First-principles data

Q: What does r2SCAN meta-GGA give for He trapped at a vacancy of Co in CoSi [No. 198] (He next to 7 Si and 6 Co) (remark: not checked against measurements)?
A: The binding energy of interstitial He to the vacancy (positive if they attract, without zero-point energy) is 3.82 eV and the binding energy of interstitial He to the vacancy (positive if they attract, with zero-point energy) is 3.80 eV.